Simulation summary

When Ca2PI [R-3m, no. 166] is calculated with r2SCAN meta-GGA, the volumetric mass density is 3.33 g cm⁻³, the decomposition energy (negative if stable) is -61 meV atom⁻¹ and the atomisation energy per atom is 3.85 eV per atom.
We ran r2SCAN+rVV10 on Cs2GeSe3 [C2/m, no. 12] and found that its volumetric mass density is 4.31 g cm⁻³, its decomposition energy (negative if stable) is -33 meV atom⁻¹ and its atomisation energy per atom is 3.36 eV per atom. In experiments on Cs2GeSe3 (monoclinic), the density is 4.232 g/cm³ (single crystal, calculated from X-ray cell).